crystal & system & functional & remark & result \\
\hline
amorphous Ga-Zn oxide (Ga:Zn = 1:5) & Zn atom (bonded to 5 O; 2.78 Å from the defect) at interstitial H (charge +1; as a hydroxyl; nearest metals Zn at 2.4 Å, Zn at 2.5 Å, Zn at 2.5 Å, Zn at 2.6 Å and Zn at 2.8 Å) & LAK on r2SCAN geometries & such values missed their lab check; a learned potential made the glass; includes a lasting rearrangement of the glass & quadrupole coupling C_Q of ⁶⁷Zn 25.3 MHz \\
amorphous In-Ga-Zn oxide (In:Ga:Zn = 2:1:1) & Zn atom (bonded to 3 O; to 4 O without the defect; 2.86 Å from the defect) at interstitial H (charge -1; as H on metal; nearest metals In at 1.8 Å, In at 2.7 Å, Zn at 2.8 Å, Zn at 2.9 Å and Zn at 3.5 Å) & HSE06 on r2SCAN geometries & such values missed their lab check; a learned potential made the glass; usually not the lowest form at this charge; the sign means little, as η is near 1 & quadrupole coupling C_Q of ⁶⁷Zn -49.9 MHz \\
indium zinc oxide (amorphous, 1 In per 5 Zn) & Zn atom (bonded to 4 O; 3.99 Å from the defect) at an O vacancy holding one H (charge +1; as H on metal; the missing O was bonded to 4 Zn; nearest metals Zn at 1.9 Å, Zn at 2.0 Å, Zn at 2.1 Å, Zn at 3.1 Å and Zn at 3.1 Å) & LAK on r2SCAN geometries & such values missed their lab check; a learned potential made the glass & quadrupole coupling C_Q of ⁶⁷Zn -15.8 MHz \\
amorphous In-Ga-Zn oxide (In:Ga:Zn = 2:1:3) & Zn atom (bonded to 4 O; 3.95 Å from the defect) at interstitial H (charge -1; as H on metal; nearest metals Zn at 1.7 Å, Ga at 1.8 Å, In at 2.6 Å, Ga at 3.0 Å and Zn at 3.0 Å) & r²SCAN & such values missed their lab check; a learned potential made the glass; usually not the lowest form at this charge & quadrupole coupling C_Q of ⁶⁷Zn 28.4 MHz; field-gradient asymmetry η 0.42 \\
amorphous In-Zn oxide (In:Zn = 1:2) & Zn atom (bonded to 4 O and 1 H; to 5 O without the defect; 1.91 Å from the defect) at an O vacancy holding two H (charge +2; as one H on metal and a hydroxyl; the missing O was bonded to 2 In and 2 Zn; nearest metals In at 2.1 Å, Zn at 2.1 Å, Zn at 2.4 Å, In at 2.8 Å and Zn at 3.0 Å) & LAK on r2SCAN geometries & such values missed their lab check; a learned potential made the glass & quadrupole coupling C_Q of ⁶⁷Zn 9.1 MHz \\
gallium zinc oxide (amorphous, 2 Ga per 1 Zn) & Zn atom (bonded to 4 O; 3.41 Å from the defect) at an O vacancy holding one H (charge +1; as H on metal; the missing O was bonded to 2 Ga and 1 Zn; nearest metals Ga at 1.7 Å, Zn at 2.0 Å, Ga at 2.5 Å, Zn at 2.9 Å and Ga at 3.1 Å) & HSE06 on r2SCAN geometries & such values missed their lab check; a learned potential made the glass; includes a lasting rearrangement of the glass & quadrupole coupling C_Q of ⁶⁷Zn -21.9 MHz \\
amorphous Ga-Zn oxide (Ga:Zn = 1:2) & Zn atom (bonded to 4 O; 3.09 Å from the defect) at interstitial H (charge -1; as H on metal; nearest metals Ga at 1.6 Å, Zn at 2.9 Å, Zn at 3.1 Å, Ga at 3.2 Å and Zn at 3.4 Å) & r²SCAN & such values missed their lab check; a learned potential made the glass; usually not the lowest form at this charge & quadrupole coupling C_Q of ⁶⁷Zn -20.1 MHz; field-gradient asymmetry η 0.84 \\
indium zinc oxide (amorphous, 1 In per 3 Zn) & Zn atom (bonded to 4 O at 1.92 to 2.00 Å) (the higher in coupling of 2 such), quenched, defect-free, sample ID 7 & HSE06 on r2SCAN geometries & such values missed their lab check; a learned potential made the glass & quadrupole coupling C_Q of ⁶⁷Zn 17.3 MHz \\